Calculated properties

| compound | symmetry | method | static dielectric constant |
|---|---|---|---|
| HfSnGe₂O₈ | Cmmm | PBEsol | 17.0 |